{"formula": "orthorhombic La₃Mg₂Pd₃In", "sg": "Amm2", "xc": "r2SCAN", "per-atom electron population of the occupied La(5d) states": 2.3, "normalized first moment of the occupied La 5d projected density of states about E_F [eV]": -1.98, "per-atom electron population of the occupied La(4f) states": 0.2, "normalized first moment of the occupied La 4f projected density of states about E_F [eV]": -1.74, "per-atom electron population of the occupied Pd(4d) states": 9.3, "normalized first moment of the occupied Pd 4d projected density of states about E_F [eV]": -3.27}